Calculated properties

crystal; symmetry; theory; result
CoNiGe; Pnma; r²SCAN; "plasma frequency 1.81 eV; rms Fermi velocity 1.59 ×10⁵ m/s; resistivity times mean free path 26.3 ×10⁻¹⁶ Ω m²; lowest plasma frequency 1.13 eV; highest plasma frequency 2.58 eV; resistivity times mean free path along best axis 14.0 ×10⁻¹⁶ Ω m²"
Mg2NiSi; P63/mmc; r²SCAN; "plasma frequency 4.95 eV; rms Fermi velocity 6.25 ×10⁵ m/s; resistivity times mean free path 14.2 ×10⁻¹⁶ Ω m²; lowest plasma frequency 3.42 eV; highest plasma frequency 5.56 eV; resistivity times mean free path along best axis 12.4 ×10⁻¹⁶ Ω m²"
Mg4Pd2Ag3; P-3m1, No. 164; r²SCAN; "plasma frequency 7.53 eV; rms Fermi velocity 10.6 ×10⁵ m/s; resistivity times mean free path 9.46 ×10⁻¹⁶ Ω m²; lowest plasma frequency 7.39 eV; highest plasma frequency 7.59 eV; resistivity times mean free path along best axis 9.33 ×10⁻¹⁶ Ω m²"
Ba2PtCu; P21/m, No. 11; r²SCAN; "plasma frequency 3.22 eV; rms Fermi velocity 4.57 ×10⁵ m/s; resistivity times mean free path 23.0 ×10⁻¹⁶ Ω m²; lowest plasma frequency 2.71 eV; highest plasma frequency 3.66 eV; resistivity times mean free path along best axis 19.3 ×10⁻¹⁶ Ω m²"
Bi2NiSbO8; Cmmm, No. 65; r2SCAN+U; "plasma frequency 2.35 eV; rms Fermi velocity 4.61 ×10⁵ m/s; resistivity times mean free path 42.8 ×10⁻¹⁶ Ω m²; lowest plasma frequency 1.38 eV; highest plasma frequency 3.24 eV; resistivity times mean free path along best axis 22.0 ×10⁻¹⁶ Ω m²"
Y8Ge3Te4Se; R-3m, No. 166; r2SCAN+rVV10; "plasma frequency 3.35 eV; rms Fermi velocity 6.76 ×10⁵ m/s; resistivity times mean free path 30.1 ×10⁻¹⁶ Ω m²; lowest plasma frequency 3.09 eV; highest plasma frequency 3.48 eV; resistivity times mean free path along best axis 28.7 ×10⁻¹⁶ Ω m²"
TmTi2Ga4; I4/mmm, No. 139; r²SCAN; "plasma frequency 2.77 eV; rms Fermi velocity 3.18 ×10⁵ m/s; resistivity times mean free path 21.6 ×10⁻¹⁶ Ω m²; lowest plasma frequency 2.67 eV; highest plasma frequency 2.98 eV; resistivity times mean free path along best axis 20.0 ×10⁻¹⁶ Ω m²"
Ca2LaInTe4; P2/m, No. 10; r2SCAN+rVV10; "plasma frequency 0.25 eV; rms Fermi velocity 1.75 ×10⁵ m/s; lowest plasma frequency 0.11 eV; highest plasma frequency 0.31 eV; resistivity times mean free path along best axis 996 ×10⁻¹⁶ Ω m²"
ordered W0.25Mo0.75; Cmcm, No. 63; r²SCAN; "plasma frequency 7.75 eV; rms Fermi velocity 8.36 ×10⁵ m/s; resistivity times mean free path 7.16 ×10⁻¹⁶ Ω m²; lowest plasma frequency 7.66 eV; highest plasma frequency 7.86 eV; resistivity times mean free path along best axis 6.95 ×10⁻¹⁶ Ω m²"
MnPt8Cu2; C2/m, No. 12; r²SCAN; "plasma frequency 2.73 eV; rms Fermi velocity 2.29 ×10⁵ m/s; resistivity times mean free path 17.7 ×10⁻¹⁶ Ω m²; lowest plasma frequency 2.48 eV; highest plasma frequency 2.88 eV; resistivity times mean free path along best axis 14.7 ×10⁻¹⁶ Ω m²"
Hf3PdAl3; Cmcm, No. 63; r²SCAN; "plasma frequency 3.93 eV; rms Fermi velocity 4.68 ×10⁵ m/s; resistivity times mean free path 15.5 ×10⁻¹⁶ Ω m²; lowest plasma frequency 2.45 eV; highest plasma frequency 5.68 eV; resistivity times mean free path along best axis 7.60 ×10⁻¹⁶ Ω m²"
SrFe4Ge6; I-42m, No. 121; r²SCAN; "plasma frequency 1.15 eV; rms Fermi velocity 1.20 ×10⁵ m/s; resistivity times mean free path 52.8 ×10⁻¹⁶ Ω m²; lowest plasma frequency 1.06 eV; highest plasma frequency 1.19 eV; resistivity times mean free path along best axis 47.7 ×10⁻¹⁶ Ω m²"
FeNiGaAl; Pmmm, No. 47; r²SCAN; "plasma frequency 2.28 eV; rms Fermi velocity 2.78 ×10⁵ m/s; resistivity times mean free path 28.7 ×10⁻¹⁶ Ω m²; lowest plasma frequency 1.86 eV; highest plasma frequency 2.59 eV; resistivity times mean free path along best axis 22.4 ×10⁻¹⁶ Ω m²"
Y10Sn3Te3; P-62m, No. 189; r²SCAN; "plasma frequency 2.16 eV; rms Fermi velocity 3.01 ×10⁵ m/s; resistivity times mean free path 36.9 ×10⁻¹⁶ Ω m²; lowest plasma frequency 1.86 eV; highest plasma frequency 2.67 eV; resistivity times mean free path along best axis 27.6 ×10⁻¹⁶ Ω m²"
TiRh6Ga; P4/mmm, No. 123; r²SCAN; "plasma frequency 4.29 eV; rms Fermi velocity 3.48 ×10⁵ m/s; resistivity times mean free path 10.5 ×10⁻¹⁶ Ω m²; lowest plasma frequency 4.19 eV; highest plasma frequency 4.49 eV; resistivity times mean free path along best axis 9.51 ×10⁻¹⁶ Ω m²"
Mn3Ni12Ge; P4/mmm; r²SCAN; "plasma frequency 4.32 eV; rms Fermi velocity 3.87 ×10⁵ m/s; resistivity times mean free path 12.2 ×10⁻¹⁶ Ω m²; lowest plasma frequency 4.02 eV; highest plasma frequency 4.46 eV; resistivity times mean free path along best axis 10.9 ×10⁻¹⁶ Ω m²"
Ti3CoRh2; P4/mmm, No. 123; r²SCAN; "plasma frequency 3.99 eV; rms Fermi velocity 3.08 ×10⁵ m/s; resistivity times mean free path 10.2 ×10⁻¹⁶ Ω m²; lowest plasma frequency 2.67 eV; highest plasma frequency 4.50 eV; resistivity times mean free path along best axis 7.86 ×10⁻¹⁶ Ω m²"
Ni3Rh8; C2/m, No. 12; r²SCAN; "plasma frequency 3.25 eV; rms Fermi velocity 2.07 ×10⁵ m/s; resistivity times mean free path 10.6 ×10⁻¹⁶ Ω m²; lowest plasma frequency 3.14 eV; highest plasma frequency 3.33 eV; resistivity times mean free path along best axis 10.2 ×10⁻¹⁶ Ω m²"
YAuAl3; Pnma, No. 62; r²SCAN; "plasma frequency 3.28 eV; rms Fermi velocity 5.29 ×10⁵ m/s; resistivity times mean free path 25.3 ×10⁻¹⁶ Ω m²; lowest plasma frequency 2.44 eV; highest plasma frequency 4.41 eV; resistivity times mean free path along best axis 14.0 ×10⁻¹⁶ Ω m²"
Ba2ZnFeO6; Fm-3m, No. 225; r2SCAN+U; "plasma frequency 1.80 eV; rms Fermi velocity 1.60 ×10⁵ m/s; resistivity times mean free path 26.2 ×10⁻¹⁶ Ω m²; spin polarisation of current -94 %"
Ba3Pt7In2; R-3m, No. 166; r²SCAN; "plasma frequency 3.31 eV; rms Fermi velocity 4.42 ×10⁵ m/s; resistivity times mean free path 21.0 ×10⁻¹⁶ Ω m²; lowest plasma frequency 2.66 eV; highest plasma frequency 4.31 eV; resistivity times mean free path along best axis 13.4 ×10⁻¹⁶ Ω m²"
La3CuAu2; Cmmm, No. 65; r²SCAN; "plasma frequency 4.88 eV; rms Fermi velocity 5.81 ×10⁵ m/s; resistivity times mean free path 12.5 ×10⁻¹⁶ Ω m²; lowest plasma frequency 4.63 eV; highest plasma frequency 5.01 eV; resistivity times mean free path along best axis 11.8 ×10⁻¹⁶ Ω m²"
Sc3O2S2; C2/m, No. 12; r²SCAN; "plasma frequency 2.50 eV; rms Fermi velocity 3.11 ×10⁵ m/s; resistivity times mean free path 26.5 ×10⁻¹⁶ Ω m²; lowest plasma frequency 1.48 eV; highest plasma frequency 3.34 eV; resistivity times mean free path along best axis 16.5 ×10⁻¹⁶ Ω m²"
MnRh2Te2Se2; C2/m, No. 12; r²SCAN; "plasma frequency 0.74 eV; rms Fermi velocity 2.63 ×10⁵ m/s; resistivity times mean free path 259 ×10⁻¹⁶ Ω m²; lowest plasma frequency 0.61 eV; highest plasma frequency 0.87 eV; resistivity times mean free path along best axis 188 ×10⁻¹⁶ Ω m²"